First-principles data

Compound  Symmetry  System  Method  Remark  Vacuum work function [eV]
Sn2Au2LaBa(11-20) slab  P-3m1  film 4.8 angstroms in thickness  GGA-PBEsol  -  3.43
SnNi2Ti2(100) slab  P42/mnm  film 13.5 angstroms in thickness  GAM  -  3.70
PtRu2Ti3(101) slab  P4/mmm  film 8.8 angstroms in thickness  vdW-DF3-opt1  -  3.95
ordered HfSe1.2Te0.8  -  Sb_{Te} (site 3 of 4) in a sheet, 1 out of 8  BEEF-vdW  doubtful  5.39